DFT results

[optB88-vdW//r2SCAN+rVV10] pristine (100) surface of TiN, reaction Ru(acac)2(CO)2 → C12H13O6Ru* + H* (by C-H scission, with the H going to the surface's N; Ru(acac)2(CO)2 = bis(acetylacetonato)dicarbonylruthenium) at a full inhibitor layer of aniline (bound by aniline → C6H6N* + ½ H2; 4.5 per nm²), less one molecule per cell,, A = 1.78 nm² per cell (remark: not checked against measurements): reaction energy with the products still adsorbed, referenced to the separated reactants = 0.84 eV
[transition-state theory on optB88-vdW//r2SCAN+rVV10] clean (110) surface of tungsten, reaction CH3O3S* → CH3O2S* + O* at a full inhibitor layer of methanesulfonic acid (bound by MeSO3H → CH3SO3* + ½ H2; 6.1 per nm²), A = 1.48 nm² per cell (remark: r2SCAN+rVV10 missed its lab check on layers' densities and losses; the products may lie far above their lowest places; with estimated vibrations): log10 of the reverse rate constant in s⁻¹ at 250 °C = -7.4
[r2SCAN+rVV10] amorphous HfO2 with 6.7 OH per nm², trimethylindium adsorbed on a full inhibitor layer of butanethiol (bound by BuSH + OH* → C4H9S* + H2O; 3.3 per nm²), less one molecule per cell,, 1.19 nm² cell (remark: not checked against measurements; one patch of a glass that a learned potential made): energy of molecular adsorption, with negative values meaning bound = -1.05 eV
[optB88-vdW//r2SCAN+rVV10] a-SiO2 (4.1 OH/nm²), reaction [C6H5O]* + Ru(EtCp)2 → EtCp* + [C6H5O]Ru(EtCp) (Ru(EtCp)2 = bis(ethylcyclopentadienyl)ruthenium) at a full inhibitor layer of phenol (bound by phenol + OH* → C6H5O* + H2O; 4.1 per nm²), less one molecule per cell,, A = 1.45 nm² per cell (remark: not checked against measurements; from a constrained structure, not a true saddle; one patch of a glass that a learned potential made; the slab has a lower form): ΔETS (vs. separated reactants) = 3.36 eV, ETS − EIS, with the adsorbed state as initial state (IS) = 4.50 eV
[rev-vdW-DF2//r2SCAN+rVV10] Ru(0001) + (2×2)-O_hcp at θ = 1/4, (cyclopentadienyl)tris(dimethylamido)hafnium adsorbed, A = 1.01 nm² per cell (remark: not checked against measurements; crowded by its periodic images; the adsorbed molecule has a nearly broken bond): energy of molecular adsorption, with negative values meaning bound = -2.00 eV
[r2SCAN+rVV10] amorphous WO3 with 4.1 OH/nm² (model of the native oxide on W), reaction C4H10O3P* + H* → BuPO3H2 at a full inhibitor layer of butylphosphonic acid (bound by BuPO3H2 + OH* → PC4H10O3* + H2O; 1.4 per nm²), A = 1.46 nm² per cell (remark: this method missed its lab check on layers' densities and losses; one patch of a glass that a learned potential made; the reference surface relaxed to a lower form): reaction barrier = 0.16 eV, energy of reaction to the adsorbed products = 0.15 eV, reaction energy with products at infinite separation = 2.60 eV, energy of desorption of the volatile product = 2.45 eV
[r2SCAN+rVV10] clean (111) surface of copper, bis(cyclopentadienyl)dimethylhafnium adsorbed on a full inhibitor layer of 3-hexyne (bound by hexyne → C6H9* + ½ H2; 2.7 per nm²), A = 1.48 nm² per cell: nearest-neighbour distance from the molecule's Hf to inhibitor H = 3.36 angstrom, elevation of the precursor's Hf above the highest non-hydrogen atom of the undisturbed layer = 2.9 angstrom, sum of the Bader net atomic charges over the adsorbed molecule = 0.01 e
[transition-state theory on optB88-vdW//r2SCAN+rVV10] Si(100)(2×1) saturated with one OH/H pair per dimer (all OH on one side of the row), reaction O-H* + Ru(dmbd)(CO)3 → O-Ru(CO)3(dmbd·H)* (Ru(dmbd)(CO)3 = tricarbonyl(2,3-dimethylbutadiene)ruthenium), 1.18 nm² supercell, gas pressure 10 Pa (remark: r2SCAN+rVV10 missed its lab check on sticking probabilities; the product can fall back, so it assumes a further step that takes 1 s; the saddle may be that of another motion): log10(r_net / s⁻¹) per site at 150 °C, competing reactions neglected = -9.4, log10(r_net / s⁻¹) per site at 250 °C, competing reactions neglected = -10.6, log10(r_net / s⁻¹) per site at 350 °C, competing reactions neglected = -11.3, log10(r_net / s⁻¹) per site at 450 °C, competing reactions neglected = -11.9
[transition-state theory on rev-vdW-DF2//r2SCAN+rVV10] clean (111) surface of platinum, reaction Hf(NMe2)4 → C8H23HfN4* + H* (by C-H scission; Hf(NMe2)4 = tetrakis(dimethylamido)hafnium) at a full inhibitor layer of butylphosphonic acid (bound by BuPO3H2 → PC4H10O3* + ½ H2; 4.8 per nm²), less one molecule per cell,, 1.67 nm² supercell, gas pressure 10 Pa (remark: not checked against measurements; other bonds change too; the reference layer relaxed to a lower form; with estimated vibrations): log10(r_net / s⁻¹) per site at 150 °C, competing reactions neglected = -19.7, log10(r_net / s⁻¹) per site at 250 °C, competing reactions neglected = -17.1, log10(r_net / s⁻¹) per site at 350 °C, competing reactions neglected = -15.3
[HSE06-D3(BJ)//r2SCAN+rVV10] amorphous Al2O3 with 7.2 OH per nm² plus the O-MoO2Br* groups left by O-H* + MoO2Br2 → O-MoO2Br* + HBr, H2 adsorbed, A = 1.11 nm² per cell (remark: not checked against measurements; one patch of a glass that a learned potential made; the slab has a lower form): energy of molecular adsorption, with negative values meaning bound = -0.13 eV